Within PBEsol, the point defect Ga_Pb in tetragonal perovskite lead titanate (16.7% Ga) is found to have a net spin moment of the cell of 0.998 μB.

The point defect O_F (site 3 of 4) in chromium pentafluoride (Pbcm) (1 in 20) was studied in r²SCAN+rVV10, where its net spin moment of the cell equals 3 μB and its largest spin moment on one atom equals 0.879 μB.